Calculated properties

AgBiF5 (C2/c); r2SCAN+D4; formation energy from the elements -2.0 eV/atom
hexagonal NiWN2 (P63/mmc, No. 194); HSE06; theoretical direct gap Eg^dir 0.98 eV